Simulation summary

r2SCAN predicts that CsHfI3 (P6_3/mmc) has a computed band gap of 0.00 eV.